Computed values

crystal	space group	method	remark	result
KNaThCl6	P-31c	r2SCAN+rVV10 shifted to the HSE06 gap	-	RI (long-wavelength limit) 1.62; ε_inf 2.63; 589 nm refractive index 1.64; zero-frequency electronic birefringence Δn(0) 0.012; birefringence at 589 nm 0.013; Abbe value 46
Cs2AgGeCl5	Cmc21	r2SCAN+rVV10	-	hull distance 78 meV atom⁻¹; energy of cohesion 3.21 eV/atom; D_calc 3.73 g cm⁻³
Nd3TaO7	Cmcm	HSE06 hybrid DFT	4f levels left out	theoretical minimum direct band gap 5.36 eV; theoretical band gap with SOC 4.98 eV; theoretical lowest direct energy gap with spin–orbit effects 5.22 eV
Ba2Pd3CuSb4	P-4m2	r2SCAN meta-GGA	-	average Bader charge of Ba 1.29 e; average Bader charge of Pd -0.63 e; average Bader charge of Cu -0.04 e; average Bader charge of Sb -0.17 e
Rb2TiAt6	Fm-3m	r2SCAN+rVV10	-	hull distance 0.0 meV atom⁻¹; D_calc 6.32 g cm⁻³; spin-orbit-corrected formation energy per atom -0.921 eV/atom
Mg2Rh3Al	Cmmm	r2SCAN meta-GGA	-	formation energy from the elements -0.75 eV/atom
LiLaPH	P4/nmm	HSE06 hybrid DFT	-	theoretical minimum direct band gap 1.01 eV; theoretical band gap with SOC 0.94 eV
Ti5Se4	I4/m	r2SCAN meta-GGA	-	Fermi-level density of states 0.48 per eV per atom
C3H16N2O8P2	C2/c	r2SCAN+rVV10	-	electron occupation of the 2p subshell per oxygen atom 5.0; oxygen 2p band centre (filled states only, valence band top at zero) -2.60 eV; electron occupation of the 2p subshell per nitrogen atom 4.0; nitrogen 2p band centre (filled states only, valence band top at zero) -6.34 eV
Y2Ru2CP2	C2/m	r2SCAN meta-GGA	-	electron occupation of the 4d subshell per yttrium atom 2.1; electron occupation of the 4d subshell per ruthenium atom 7.2; Ru 4d-band center vs. EF (occupied states) -3.76 eV; electron occupation of the 2p subshell per carbon atom 3.1; C 2p-band center vs. EF (occupied states) -4.81 eV; electron occupation of the 3p subshell per phosphorus atom 3.6
CrCoP2	P2_1/m	r2SCAN meta-GGA	-	stiffness coefficient c44 64.8 GPa; stiffness coefficient c55 116 GPa; stiffness coefficient c66 119 GPa; stiffness coefficient c15 -4.3 GPa; stiffness coefficient c25 -2.1 GPa; stiffness coefficient c35 -14.7 GPa
AgIn2Ga	P4/mmm	r2SCAN meta-GGA	-	EFG Vzz (Ga) -0.69 ×10²¹ V/m²; asymmetry parameter of the electric field gradient at Ga 0.00; abs(CQ) for Ga 2.85 MHz; maximum gallium nuclear quadrupole resonance (NQR) frequency 1.42 MHz
TiCoB	P-62m	r2SCAN meta-GGA	-	CIELAB lightness L* 78; CIELAB a* -1; b* value -1; chroma C* 2
Zr5As3S	P6_3/mcm	r2SCAN meta-GGA	-	electron occupation of the 4d subshell per zirconium atom 3.2; Zr 4d-band center vs. EF (occupied states) -2.73 eV; electron occupation of the 4s subshell per arsenic atom 1.5; As 4s-band center vs. EF (occupied states) -12.02 eV; electron occupation of the 4p subshell per arsenic atom 3.7; As 4p-band center vs. EF (occupied states) -4.14 eV
MgAl2B28	P1	r2SCAN meta-GGA	-	electron effective mass mn* (density of states) 1.5 m0; electron effective density of states (Nc) at room temperature 4.6e+19 cm^-3; energy separation to the next conduction band 0.84 eV; hole effective mass 1.2 m0; DOS effective mass m*_DOS (holes) 2.1 m0; effective density of states in the valence band at room temperature 7.6e+19 cm^-3
YNi4Al	Cmmm	r2SCAN meta-GGA	-	imaginary part of the interband dielectric function at 0.5 eV 84; imaginary part of the interband dielectric function at 0.75 eV 58; imaginary part of the interband dielectric function at 1 eV 42; imaginary part of the interband dielectric function at 1.25 eV 31; imaginary part of the interband dielectric function at 1.5 eV 24; imaginary part of the interband dielectric function at 2 eV 18